DFT results

- Al0.61Si0.39O1.571N0.083 glass: r2SCAN (remark: a learned potential made the glass) ε_s 6.62
- 78SnO2–13In2O3–9ZnO glass (mol%): r2SCAN (remark: a learned potential made the glass) ε_s 15.1
- 53.7Al2O3–31.5B2O3–14.8SiO2 glass (mol%): r2SCAN (remark: a learned potential made the glass) ε_s 6.39
- Si0.7B0.16Mg0.14O0.532N0.832 glass: r2SCAN (remark: a learned potential made the glass) ε_s 7.80
- amorphous Si83Y17 oxide: r2SCAN (remark: a learned potential made the glass) ε_s 5.87
- 50.8Nb2O5–38.7SiO2–10.5La2O3 glass (mol%): r2SCAN (remark: a learned potential made the glass) ε_s 16.0
- amorphous Zn70Hf30 oxide: r2SCAN (remark: a learned potential made the glass) ε_s 14.7
- La0.6Hf0.23Sc0.17O0.911N0.469 glass: r2SCAN (remark: a learned potential made the glass) ε_s 26.3
- glassy Al0.84Hf0.11Ba0.05O1.25N0.19: r2SCAN (remark: a learned potential made the glass) ε_s 10.2
- 63SnO2–23.3Ga2O3–13.7In2O3 glass (mol%): r2SCAN (remark: a learned potential made the glass) ε_s 14.8
- amorphous Si61B26Ba13 oxide: r2SCAN (remark: a learned potential made the glass) ε_s 5.28
- amorphous Hf91La9 oxynitride with 38% N: r2SCAN (remark: a learned potential made the glass) ε_s 24.8
- amorphous Zr89Al11 oxide: r2SCAN (remark: a learned potential made the glass) ε_s 21.4
- 55.6SnO2–33.3GeO2–11.1Ga2O3 glass (mol%): r2SCAN (remark: a learned potential made the glass) ε_s 12.7
- 51ZrO2–21.4Ta2O5–16.6La2O3–11SiO2 glass (mol%): r2SCAN (remark: a learned potential made the glass) ε_s 19.5
- 52.7In2O3–32.1SnO2–15.3GeO2 glass (mol%): r2SCAN (remark: a learned potential made the glass) ε_s 14.7
- amorphous In57Hf25Al18 oxide: r2SCAN (remark: a learned potential made the glass) ε_s 14.7
- Sb20Ge17Se57Te6 glass: r2SCAN (remark: a learned potential made the glass) ε_s 15.2
- 58.7Ga2O3–41.3SnO2 glass (mol%): r2SCAN (remark: a learned potential made the glass) ε_s 13.7
- 50BaO–34HfO2–16ZrO2 glass (mol%): r2SCAN (remark: a learned potential made the glass) ε_s 16.6
- Hf0.5Ba0.24Si0.18La0.08O0.824N0.597 glass: r2SCAN (remark: a learned potential made the glass) ε_s 16.7
- 64.2SnO2–21.2In2O3–14.5ZnO glass (mol%): r2SCAN (remark: a learned potential made the glass) ε_s 14.8
- amorphous Ge34Te49Se17: r2SCAN (remark: a learned potential made the glass) ε_s 20.6
- 57.5SiO2–14.9B2O3–16.1SrO–11.5ZrO2 glass (mol%): r2SCAN (remark: a learned potential made the glass) ε_s 6.12
- amorphous In38Zn36Sn26 oxide: r2SCAN (remark: a learned potential made the glass) ε_s 15.5
- 76.5SiO2–23.5La2O3 glass (mol%): r2SCAN (remark: a learned potential made the glass) ε_s 11.3
- 53.2SiO2–40.4BaO–6.4Ta2O5 glass (mol%): r2SCAN (remark: a learned potential made the glass) ε_s 9.76
- As37Se47S16 glass: r2SCAN (remark: a learned potential made the glass) ε_s 10.7
- As50Ge15Se35 glass: r2SCAN (remark: a learned potential made the glass) ε_s 12.7
- 44.4TiO2–38.6HfO2–17La2O3 glass (mol%): r2SCAN (remark: a learned potential made the glass) ε_s 23.9
- 73.9SiO2–8.7P2O5–17.4TiO2 glass (mol%): r2SCAN (remark: a learned potential made the glass) ε_s 4.97
- 62HfO2–11ZrO2–27TeO2 glass (mol%): r2SCAN (remark: a learned potential made the glass) ε_s 17.9